Within PBEsol+DMFT, the (100) surface of CrSnO4 in I-4m2 (3.8 Å film) is found to have a largest lasting moment of a d shell in the paramagnet of 1.923 μB, a largest instantaneous moment of a d shell of 2.312 μB and a mass enhancement of the quasiparticles of 3.772.

Within PBEsol+DMFT, V(Ni)⁰ in TaRuNi₄ in F4̄3m, #216 (supercell of 24 atoms) is found to have a largest lasting moment of a d shell in the paramagnet of 0.283 μB and a largest instantaneous moment of a d shell of 1.541 μB.

Within PBEsol+DMFT, Al(Cr) in AlB2-type chromium diboride (x_Al = 12.5%) is found to have a largest lasting moment of a d shell in the paramagnet of 1.185 μB and a largest instantaneous moment of a d shell of 2.198 μB.

Within PBEsol+DMFT, Ca₂PdNi₃As₄ in P4̄m2, #115 is found to have a largest lasting moment of a d shell in the paramagnet of 0.186 μB and a largest instantaneous moment of a d shell of 1.004 μB.

Within PBEsol+DMFT, a Cr₃Fe₃GeAs₂(101̄0) slab in P6̄2m, #189 (thickness t = 15.3 Å) is found to have a largest lasting moment of a d shell in the paramagnet of 3.726 μB and a largest instantaneous moment of a d shell of 3.921 μB.

Co₃Si in Cmcm, #63 was studied in PBEsol+DMFT, where its largest lasting moment of a d shell in the paramagnet equals 0.870 μB, its largest instantaneous moment of a d shell equals 1.608 μB and its mass enhancement of the quasiparticles equals 2.045.

Sn substituting for Sb in TiNiSb in F-43m (1 in 8) was studied in PBEsol+DMFT, where its largest lasting moment of a d shell in the paramagnet equals 0.336 μB and its largest instantaneous moment of a d shell equals 1.675 μB.

The (001) surface of NiAuSn2 in Pmmn (9.0 Å film) was studied in PBEsol+DMFT, where its largest lasting moment of a d shell in the paramagnet equals 0.044 μB, its largest instantaneous moment of a d shell equals 0.948 μB and its mass enhancement of the quasiparticles equals 1.092.

V(In)⁰ in Cu₂InAlO₄ in C2/m, #12 (supercell of 32 atoms) was studied in PBEsol+DMFT, where its largest lasting moment of a d shell in the paramagnet equals 0.007 μB and its largest instantaneous moment of a d shell equals 0.325 μB.

Within PBEsol+DMFT, a RbVBr₃(101̄0) slab in P6₃/mmc, #194 (thickness t = 12.7 Å) is found to have a largest lasting moment of a d shell in the paramagnet of 2.967 μB and a largest instantaneous moment of a d shell of 3.051 μB.

Within PBEsol+DMFT, RhPt6Au in P4/mmm is found to have a largest lasting moment of a d shell in the paramagnet of 0.386 μB and a largest instantaneous moment of a d shell of 1.314 μB.

Ba(La) in La₂Ru₃Fe in R3̄m, #166 (1 of 8 replaced) was studied in PBEsol+DMFT, where its largest lasting moment of a d shell in the paramagnet equals 2.263 μB and its largest instantaneous moment of a d shell equals 2.602 μB.